First-principles data

## YTe2Se [No. 63]
r²SCAN results
electrical resistivity of a square nanowire 8 nm wide at 300 K (r2SCAN): 28.6 uOhm cm

## SrZr2N3 [P-3m1]
r²SCAN results
electrical resistivity of a square nanowire 8 nm wide at 300 K (r2SCAN): 51.6 uOhm cm